{"compound": "a shorted capacitor of wurtzite Al0.67Sc0.33N (0001) between Ti-ended TiN(111) electrodes", "system": "8 cation planes thick, ordered alloy with zigzag chains of the rarer cation, rock-salt TiN strained to fit the film, single domain, with 1/3 O added for each outermost cation at its top interface, polarized away from the top interface", "method": "PBEsol on r²SCAN+rVV10 geometries", "remark": "not checked against measurements; the electrode is strained by up to 5.6%; an interface reacted; includes any change in the interface's reconstruction", "uncorrected oxygen incorporation energy at the stoichiometric interface with respect to O₂ at 0 K [eV per O added]": -4.14}